First-principles data

1. Be₄O₇S [F4̄3m, #216]: DFT (PBEsol) (remark: without LO-TO splitting) highest zone-center phonon frequency 1117 cm-1